Simulation summary

tetragonal ZrO2 (100), 7.2 Å thick layer
functional: DFT (PBEsol)
nearest-neighbor distance averaged over all atoms: 2.008 Å
z_max − z_min of the slab's atomic positions: 5.672 Å
separation of the closest pair of atoms: 1.990 Å

Pb3S2Se (110) [I4/mmm], 12.2 Å thick layer
functional: DFT (PBE)
nearest-neighbor distance averaged over all atoms: 2.819 Å
z_max − z_min of the slab's atomic positions: 9.310 Å
separation of the closest pair of atoms: 2.757 Å

chalcopyrite CuInSe2 (110), 4.2 Å thick layer
functional: DFT (PBE)
nearest-neighbor distance averaged over all atoms: 2.463 Å
z_max − z_min of the slab's atomic positions: 2.724 Å
separation of the closest pair of atoms: 2.355 Å

PdNiSi2 (001) [P2_1/m], 11.7 Å thick layer
functional: DFT (PBEsol)
nearest-neighbor distance averaged over all atoms: 2.306 Å
z_max − z_min of the slab's atomic positions: 10.44 Å
separation of the closest pair of atoms: 2.260 Å

Ti2HgSn (110) [Pmmm], 7.3 Å thick layer
functional: DFT (PBEsol)
nearest-neighbor distance averaged over all atoms: 2.843 Å
z_max − z_min of the slab's atomic positions: 5.476 Å
separation of the closest pair of atoms: 2.781 Å

ThCu2, thin (10-11)-oriented layer, approx. thickness 10 Å, Zn instead of the outermost Cu
functional: DFT (PBEsol)
nearest-neighbor distance averaged over all atoms: 2.641 Å
vertical height h between the lowest and highest atoms: 7.738 Å
first-neighbor distance from a substitutional site to the film's host atoms: 2.482 Å

CoNiSi4 [R-3m], (10-10) surface, 6.5 Å film
functional: DFT (PBEsol)
nearest-neighbor distance averaged over all atoms: 2.270 Å
z_max − z_min of the slab's atomic positions: 5.416 Å
separation of the closest pair of atoms: 2.227 Å

TiO2 (10-11) [P6_222], 3.9 Å thick layer
functional: DFT (PBEsol)
nearest-neighbor distance averaged over all atoms: 1.863 Å
z_max − z_min of the slab's atomic positions: 1.999 Å
separation of the closest pair of atoms: 1.859 Å

Si3C [Imm2], (110) surface, 12.9 Å film
functional: r2SCAN meta-GGA
nearest-neighbor distance averaged over all atoms: 1.887 Å
z_max − z_min of the slab's atomic positions: 12.25 Å
separation of the closest pair of atoms: 1.776 Å

AgCuAl2 (100) [Imm2], 8.7 Å thick layer
functional: DFT (PBE)
nearest-neighbor distance averaged over all atoms: 2.594 Å
z_max − z_min of the slab's atomic positions: 7.269 Å
separation of the closest pair of atoms: 2.533 Å

BiTaO4 (110) [I4_1/amd], 8.0 Å thick layer
functional: DFT (PBE)
nearest-neighbor distance averaged over all atoms: 1.949 Å
z_max − z_min of the slab's atomic positions: 7.322 Å
separation of the closest pair of atoms: 1.863 Å

HfSnO4 (010) [P2_1/m], 3.5 Å thick layer
functional: DFT (PBE)
nearest-neighbor distance averaged over all atoms: 1.995 Å
z_max − z_min of the slab's atomic positions: 2.801 Å
separation of the closest pair of atoms: 1.945 Å